DFT results

* CuZnS$_{2}$ (space group P$\bar{4}$m2, #115), biaxial ε$_{∥}$ = +2%, (110) plane: SevenNet-l3i5 (machine-learned potential) E$_{strain}$ 2.364 meV per atom, mean in-plane stress (negative in compression) 1.005 GPa
* hexagonal-diamond Ge (space group P63/mmc), +1.5% biaxial strain in the (0001) plane: GFN1-xTB (tight binding) E$_{strain}$ 4.786 meV per atom, mean in-plane stress (negative in compression) 2.044 GPa
* Ba$_{2}$ScNbO$_{6}$ (space group Pmm2, #25), biaxial ε$_{∥}$ = +2.4%, (010) plane: DFT-PBEsol E$_{strain}$ 12.37 meV per atom, mean in-plane stress (negative in compression) 5.744 GPa
* LiMg$_{2}$Mn$_{3}$O$_{8}$ (space group R3m, #160), ε$_{biax}$ = -3.6% in the (0001) plane, all other strains zero: CHGNet 0.3.0 (machine-learned potential) E$_{strain}$ 21.90 meV per atom, mean in-plane stress (negative in compression) -10.70 GPa
* Zr3HfO8 (space group P-4m2), +1.5% biaxial strain in the (001) plane: MACE-MPA-0 (machine-learned potential) E$_{strain}$ 8.293 meV per atom, mean in-plane stress (negative in compression) 7.472 GPa
* Ba$_{2}$TiSnO$_{6}$ (space group P4/mmm, #123), biaxial ε$_{∥}$ = -3%, (110) plane: PET-OMAD-S (machine-learned potential) E$_{strain}$ 25.75 meV per atom, mean in-plane stress (negative in compression) -11.01 GPa
* rhombohedral BaTiO3 (space group R3m), -2.4% biaxial strain in the (0001) plane: DFT-PBE E$_{strain}$ 15.43 meV per atom, mean in-plane stress (negative in compression) -7.816 GPa
* MoSeTe, two-dimensional (2D) nanosheet, biaxial strain ε$_{∥}$ = +1.5%: AM05 E$_{strain}$ 6.341 meV per atom, average in-plane stress (tensile positive) 1.897 N/m
* ordered Hf$_{0.2}$Ti$_{0.8}$N (space group Immm, #71), [010]–[001] shear strain: +2.4%: MACE-MPA-0 (machine-learned potential) E$_{strain}$ 2.225 meV per atom, shear component of the stress tensor 2.957 GPa
* Ca2Nb2O7 (space group Fd-3m), +0.5% biaxial strain in the (110) plane: MACE-MPA-0+D3(BJ) (machine-learned potential) E$_{strain}$ 0.599 meV per atom, mean in-plane stress (negative in compression) 1.438 GPa
* zinc-blende InAs (space group F-43m), -2% biaxial strain in the (001) plane: PBE+D3 E$_{strain}$ 5.164 meV per atom, mean in-plane stress (negative in compression) -1.463 GPa
* ScInAl$_{2}$O$_{6}$ (space group P$\bar{3}$m1, #164), uniaxial [11$\bar{2}$0] strain of -2%: SevenNet-0 (machine-learned potential) E$_{strain}$ 2.654 meV per atom, uniaxial stress (tension positive) -3.886 GPa
* ordered In$_{0.5}$Al$_{0.5}$P (space group P$\bar{4}$m2, #115), biaxial ε$_{∥}$ = -1%, (001) plane: PET-OMAD-S (machine-learned potential) E$_{strain}$ 1.447 meV per atom, mean in-plane stress (negative in compression) -1.024 GPa
* ZrTi$_{2}$V$_{2}$N$_{5}$ (space group Immm, #71), biaxial ε$_{∥}$ = -0.5%, (001) plane: SevenNet-l3i5 (machine-learned potential) E$_{strain}$ 0.667 meV per atom, mean in-plane stress (negative in compression) -2.263 GPa
* P$_{2}$Te$_{3}$ (space group Pnma, #62), biaxial ε$_{∥}$ = -2%, (100) plane: PBE+D3(BJ) E$_{strain}$ 6.360 meV per atom, mean in-plane stress (negative in compression) -1.908 GPa
* ordered AlP$_{0.2}$As$_{0.4}$Sb$_{0.4}$ (space group Cm, #8), uniaxial [001] strain of -1.2%: PET-MAD-S 1.6 (machine-learned potential) E$_{strain}$ 1.309 meV per atom, uniaxial stress (tension positive) -1.389 GPa
* Hf2TiGeO8 (space group P2), +0.75% uniaxial strain along [001]: DFT (r2SCAN) E$_{strain}$ 0.206 meV per atom, uniaxial stress (tension positive) 0.871 GPa
* SbIn$_{2}$Bi$_{3}$ (space group P$\bar{6}$m2, #187), ε$_{biax}$ = +3% in the (10$\bar{1}$0) plane, all other strains zero: DFT-PBE (remark: doubtful) E$_{strain}$ 14.46 meV per atom
* CdNi$_{3}$O$_{4}$ (space group Pm$\bar{3}$m, #221), uniaxial [111] strain of -0.5%: CHGNet 0.3.0 (machine-learned potential) E$_{strain}$ 0.099 meV per atom, uniaxial stress (tension positive) -0.605 GPa
* Ti$_{3}$Co$_{3}$Ge$_{2}$Si (space group P$\bar{6}$, #174), ε$_{biax}$ = +1.5% in the (10$\bar{1}$0) plane, all other strains zero: DFT-PBEsol (remark: doubtful) E$_{strain}$ 6.657 meV per atom
* ordered CoGe$_{0.25}$Si$_{0.75}$ (space group R3, #146), uniaxial [11$\bar{2}$0] strain of +1%: DFT-PBE E$_{strain}$ 0.848 meV per atom, uniaxial stress (tension positive) 2.602 GPa
* In$_{4}$Al$_{2}$P$_{3}$Sb$_{3}$ (space group Cm, #8), uniaxial [100] strain of +3.6%: DFT-PBE E$_{strain}$ 7.540 meV per atom, uniaxial stress (tension positive) 2.346 GPa
* Pt$_{5}$NiGe$_{3}$Si (space group Amm2, #38), [010]–[100] shear strain: +1.5%: MACE-MPA-0 (machine-learned potential) E$_{strain}$ 0.511 meV per atom, shear component of the stress tensor 0.697 GPa
* ordered In$_{0.8}$Ga$_{0.2}$P$_{0.6}$Sb$_{0.4}$ (space group R3m, #160), biaxial ε$_{∥}$ = -1.5%, (11$\bar{2}$0) plane: WC E$_{strain}$ 3.917 meV per atom, mean in-plane stress (negative in compression) -1.510 GPa
* ordered CsI$_{0.5}$Br$_{0.5}$ (space group Fm$\bar{3}$m, #225), ε$_{biax}$ = +1.6% in the (001) plane, all other strains zero: DFT-PBEsol E$_{strain}$ 2.086 meV per atom, mean in-plane stress (negative in compression) 0.507 GPa
* Sc$_{3}$In$_{3}$GaN$_{7}$ (space group R3m, #160), biaxial ε$_{∥}$ = +1.5%, (0001) plane: PET-OMAD-S (machine-learned potential) E$_{strain}$ 6.795 meV per atom, mean in-plane stress (negative in compression) 6.121 GPa
* NbP (space group I4$_{1}$md, #109), biaxial ε$_{∥}$ = -3%, (001) plane: r2SCAN+rVV10 E$_{strain}$ 35.60 meV per atom, mean in-plane stress (negative in compression) -12.10 GPa
* TiSnS$_{4}$ (space group Imma, #74), [001] axis strained by +1%, remaining dimensions unchanged: DFT (LDA) E$_{strain}$ 0.435 meV per atom, uniaxial stress (tension positive) 0.684 GPa
* zinc-blende Si$_{0.5}$Ge$_{0.5}$ (space group F$\bar{4}$3m, #216), biaxial ε$_{∥}$ = +2.4%, (110) plane: DFT (r2SCAN) E$_{strain}$ 14.60 meV per atom, mean in-plane stress (negative in compression) 4.442 GPa
* BeZnSeTe (space group P3m1, #156), biaxial ε$_{∥}$ = -1.5%, (0001) plane: optB88-vdW E$_{strain}$ 4.996 meV per atom, mean in-plane stress (negative in compression) -2.457 GPa
* ordered Ga$_{0.25}$Al$_{0.75}$As$_{0.75}$Sb$_{0.25}$ (space group Cm, #8), [001]–[010] shear strain: +3%: PET-OMAD-S (machine-learned potential) E$_{strain}$ 2.459 meV per atom, shear component of the stress tensor 1.100 GPa
* Cd$_{2}$ZnS$_{3}$ (space group I$\bar{4}$m2, #119), biaxial ε$_{∥}$ = +3%, (001) plane: DFT-PBE E$_{strain}$ 7.095 meV per atom, mean in-plane stress (negative in compression) 1.617 GPa